Calculated properties

[HSE06 ΔSCF] amorphous Al2O3 on amorphous In3GaZn2O8, O atom (bonded to 1 Zn at 1.98 Å and 3 In at 2.14 to 2.36 Å; 4.6 Å from the defect's centre; 2.5 Å into the amorphous In3GaZn2O8 from the interface) at an O vacancy (charge +2; 5.2 Å into the amorphous In3GaZn2O8 from the interface) in a stack (remark: atoms' shifts narrowly missed their lab check; one small model of the interface; includes a wider rearrangement of the stack): O 1s core-level shift relative to the same atom in the defect-free structure = 0.65 eV
[RPBE ΔSCF on r2SCAN+rVV10 geometries] bare TiN(100), O atom (in OS; bonded to S, and to Ti of the surface) of reacted SOCl2 (split into OS (on Ti) and 2 × Cl (on Ti)), coverage 0.86 per nm² (remark: not checked against measurements; other products may be lower): O 1s binding energy shift relative to O bonded to S in gas-phase SOCl2 (work function of the adsorbate-free surface added) = -5.89 eV
[PBEsol ΔSCF on HSE06 geometries] o-phase Hf0.5Zr0.5O2(100) on an amorphous SiO2 layer, O atom (bonded to 2 Hf at 2.07 to 2.32 Å and 2 Zr at 2.10 to 2.28 Å; 2.5 Å from the defect's centre; 5.4 Å into the orthorhombic Hf0.5Zr0.5O2 from the interface) at an O vacancy (charge 0; 4.5 Å into the orthorhombic Hf0.5Zr0.5O2 from the interface) in a stack (remark: atoms' shifts narrowly missed their lab check; one small model of the interface; the alloy is an ordered stand-in): O 1s core-level shift vs. the average line in pristine orthorhombic Hf0.5Zr0.5O2 = 0.20 eV, initial-state part of the O 1s shift relative to the mean line inside the orthorhombic Hf0.5Zr0.5O2 without the defect = 0.27 eV, O 1s final-state shift relative to the mean line of the defect-free orthorhombic Hf0.5Zr0.5O2 interior = -0.07 eV
[HSE06 ΔSCF] SiO2 on Si0.75Ge0.25(110) biaxially strained to the Si lattice constant, O atom (bonded to 2 Si at 1.61 to 1.62 Å with an angle of 131°; 2.6 Å from the defect's centre; 5.3 Å into the amorphous SiO2 from the interface) at an O dangling bond (backed by one Si) with F in place of the O (charge 0; 5.8 Å into the amorphous SiO2 from the interface) in a stack (remark: atoms' shifts narrowly missed their lab check; one small model of the interface): O 1s core-level shift relative to the same atom in the defect-free structure = 0.27 eV